DFT results

Formula  System  Method  Mean O–Si distance over 2 neighbors of the defect O atom in a 64-site cell with one k-point [angstrom]
zinc-blende Si0.5Ge0.5  Sb–O defect pair (Sb_Si–O_i), ordered phase of the alloy, net charge -1, Cs point symmetry  RPBE at r2SCAN's lattice  1.772